Calculated properties

[RPBE//r²SCAN+rVV10] HF/GaN(101̄0) (9.1 molecules nm⁻² adsorbed on the clean surface), removal of one surface atom as NH3(g), surface unit cell of 0.99 nm² (remark: not checked against measurements; a rebuilt layer, which a real surface needn't reach; an upper bound): removal energy of the most easily removed site found, with surface species providing any ligands = 1.34 eV
[r²SCAN+rVV10] HBr/wz-ZnO(101̄0) adsorption system (1.5 molecules nm⁻², initially bare surface), removal of one surface atom as ZnBr2(g), surface unit cell of 1.34 nm² (remark: not checked against measurements; an upper bound): removal energy of the most easily removed site found, with surface species providing any ligands = 4.56 eV
[RPBE//r²SCAN+rVV10] H/Al(110) with 17.8 H atoms nm⁻² adsorbed on the originally clean surface, removal of one surface atom as Al(g), surface unit cell of 0.90 nm² (remark: not checked against measurements; a rebuilt layer, which a real surface needn't reach; an upper bound): removal energy of the most easily removed site found, with surface species providing any ligands = 3.48 eV
[rev-vdW-DF2//r²SCAN+rVV10] rearranged form of amorphous InGaZnO4 with OH, after replacing 5.2 OH per nm² by Br, removal of one surface atom as ZnBr2(g), 1.16 nm² cell (remark: not checked against measurements; a rebuilt layer, which a real surface needn't reach; an upper bound; one patch of a glass that a learned potential made): removal energy of the most easily removed site found, with surface species providing any ligands = 2.69 eV
[RPBE//r²SCAN+rVV10] F/Cu(111) with 9.1 F atoms nm⁻² adsorbed on the originally clean surface, removal of one surface atom as CuF(g), surface unit cell of 0.66 nm² (remark: not checked against measurements; an upper bound): removal energy of the most easily removed site found, with surface species providing any ligands = 2.17 eV
[RPBE//r²SCAN+rVV10] O/Ru(0001) with 7.9 O atoms nm⁻² adsorbed on the originally clean surface, removal of one surface atom as Ru(g), surface unit cell of 0.76 nm² (remark: not checked against measurements; an upper bound): removal energy of the most easily removed site found, with surface species providing any ligands = 6.93 eV
[HSE06//r²SCAN+rVV10] Si(100)-(2×1), with one Cl on each dimer atom, after replacing 3.4 Cl per nm² by F, removal of one surface atom as SiF(g), 1.18 nm² cell (remark: not checked against measurements; an upper bound): removal energy of the most easily removed site found, with surface species providing any ligands = 6.00 eV
[rev-vdW-DF2//r²SCAN+rVV10] (110) face of Mo carrying half a monolayer of O adatoms in threefold hollows with 2×1 periodicity, following adsorptive uptake of 10.7 F per nm², removal of one surface atom as MoO2F2(g), surface unit cell of 1.12 nm² (remark: not checked against measurements; a rebuilt layer, which a real surface needn't reach; an upper bound): removal energy of the most easily removed site found, with surface species providing any ligands = 1.16 eV
[r²SCAN+rVV10] siloxane-bridged α-quartz SiO₂(0001) with 3.5 HBr/nm² adsorbed on the bare surface, removal of one surface atom as H2O(g), surface unit cell of 1.44 nm² (remark: not checked against measurements; a rebuilt layer, which a real surface needn't reach; an upper bound): removal energy of the most easily removed site found, with surface species providing any ligands = 1.59 eV
[HSE06//r²SCAN+rVV10] hydroxylated monoclinic HfO₂(001) with 7.6×10¹⁴ bridging OH/cm², after adsorbing 5.7×10¹⁴ HF/cm², removal of one surface atom as H2O(g), surface unit cell of 1.05 nm² (remark: not checked against measurements; a rebuilt layer, which a real surface needn't reach; an upper bound): removal energy of the most easily removed site found, with surface species providing any ligands = 0.64 eV
[HSE06//r²SCAN+rVV10] initially bare m-ZrO₂(1̄11) after adsorption of 10.5 HF/nm², removal of one surface atom as ZrF4(g), surface unit cell of 1.33 nm² (remark: not checked against measurements; a rebuilt layer, which a real surface needn't reach; an upper bound): removal energy of the most easily removed site found, with surface species providing any ligands = 2.31 eV
[HSE06//r²SCAN+rVV10] monolayer MoS2, after adsorbing 8.6 Cl per nm², removal of one surface atom as MoCl5(g), 1.40 nm² cell (remark: not checked against measurements; a rebuilt layer, which a real surface needn't reach; an upper bound): removal energy of the most easily removed site found, with surface species providing any ligands = 0.17 eV
[HSE06//r²SCAN+rVV10] 4H-SiC(0001), with one H on each top Si atom, after adsorbing 2.0 HCl per nm², removal of one surface atom as SiH3(g), surface unit cell of 0.98 nm² (remark: not checked against measurements; a rebuilt layer, which a real surface needn't reach; an upper bound; on the hexagonally stacked one of this polytype's two terraces): removal energy of the most easily removed site found, with surface species providing any ligands = 3.05 eV
[RPBE//r²SCAN+rVV10] initially bare anatase TiO₂(101) surface at an adsorbed HCl coverage of 7.8 nm⁻², removal of one surface atom as H2O(g), surface unit cell of 1.16 nm² (remark: not checked against measurements; an upper bound): removal energy of the most easily removed site found, with surface species providing any ligands = 0.30 eV
[rev-vdW-DF2//r²SCAN+rVV10] I/Ag(111) with 1.2 I atoms nm⁻² adsorbed on the originally clean surface, removal of one surface atom as AgI(g), surface unit cell of 0.86 nm² (remark: not checked against measurements; an upper bound): removal energy of the most easily removed site found, with surface species providing any ligands = 3.37 eV
[RPBE//r²SCAN+rVV10] β-Si₃N₄(0001) surface with initial F and NH coverages of 6.0 and 6.0 nm⁻², respectively, after uptake of 5.3 HF per nm², removal of one surface atom as NH3(g), surface unit cell of 1.50 nm² (remark: not checked against measurements; a rebuilt layer, which a real surface needn't reach; an upper bound): removal energy of the most easily removed site found, with surface species providing any ligands = 0.56 eV